C (Fd-3m), Cr on C's site, charge -1, spin 1/2, about D2d symmetry, nucleus: C with 4 C at 1.53 to 1.55 Å, 3.91 Å from the atom with the most spin, mean of 4 alike
functional: DD-PBE0 on HSE06 geometries
carbon-13 contact hyperfine coupling: 1.19 MHz
dipolar ¹³C hyperfine coupling constant T (A∥ = a_iso + 2T): 0.43 MHz
N↑ − N↓ in the atom's Voronoi cell: 0.001 electrons

4H-SiC, defect pair of a vanadium-on-Si substitution and an As-on-Si substitution, 4H polytype, charge +1, spin 1/2, on the hexagonal site of Si and the quasi-cubic site of Si, about Cs symmetry, nucleus: C with 3 Si at 1.86 to 1.89 Å and 1 V at 1.94 Å, 1.94 Å from the atom with the most spin, mean of 2 alike
functional: DD-PBE0 on HSE06 geometries
carbon-13 contact hyperfine coupling: -15.9 MHz
dipolar ¹³C hyperfine coupling constant T (A∥ = a_iso + 2T): 0.81 MHz
N↑ − N↓ in the atom's Voronoi cell: -0.019 electrons